r2SCAN meta-GGA run on cubic W in Im-3m, vacancy-mediated migration of Os, on the W sublattice, in a pair with one W vacancy finished: Q_Bader(Os), lowest-energy state = -1.08 e, μ(Os) in the lowest-energy state = 0 Bohr magnetons, defect-induced volume change upon relaxation, lowest-energy state = -7.0 Å³, d_min(Os-W) in the lowest-energy configuration = 2.70 Å
r2SCAN meta-GGA run on hexagonal B2Ti in P6/mmm, interstitial Os diffusion finished: Q_Bader(Os), lowest-energy state = -1.23 e, μ(Os) in the lowest-energy state = 0 Bohr magnetons, defect-induced volume change upon relaxation, lowest-energy state = 26.8 Å³, d_min(Os-B) in the lowest-energy configuration = 1.96 Å, d_min(Os-Ti) in the lowest-energy configuration = 2.54 Å
r2SCAN meta-GGA run on NiAl in Pm-3m, Os migration by the vacancy mechanism, starting from Os on Al's site and a vacancy of Al, whose lowest pair has Os moved to Ni's site finished: Q_Bader(Os), lowest-energy state = -2.93 e, μ(Os) in the lowest-energy state = 0 Bohr magnetons, defect-induced volume change upon relaxation, lowest-energy state = -4.7 Å³, d_min(Os-Al) in the lowest-energy configuration = 2.48 Å, d_min(Os-Ni) in the lowest-energy configuration = 2.53 Å